DFT results

compound & space group & case & method & DOS within ~0.4 eV of E_F [states/eV per atom] \\
\hline
MoTa5 & #12 & Hf_Ta (site 3 of 3), substitution level 1/20 & TASK & 0.961 \\
Ba2GeMg4Sn3 & #115 & Va_Sn (q = 0) (5-fold site), 30 atoms per supercell & r2SCAN+rVV10 & 0.179 \\
CNZr6 & #163 & Va_N (q = 0), 32 atoms per supercell & r²SCAN & 0.852 \\
GaPt4Sc5 & #123 & - & N12 & 0.653 \\
HfIr2Y & #123 & - & r²SCAN & 0.594 \\
Ga2LaSc2 & #139 & - & HSE & 0.618 \\
Ir6RhV & #123 & Nb_V, substitution level 1/4 & HSE & 0.675 \\
Ga3InZn & #1 & Ag_Zn, substitution level 1/5 & HSE03 & 0.312 \\
AlB4Mo & #71 & S_B, substitution level 1/16 & HSE & 0.178 \\
Al3As8B4In & #8 & - & DFT-LDA & 0.084 \\
InPd3 & #221 & vanadium at the In position, substitution level 1/8 & GGA-PBEsol & 0.685 \\
NiPt2Sc4Zn & #166 & Zr_Sc (14-fold site), substitution level 1/16 & GGA-PBEsol & 0.721 \\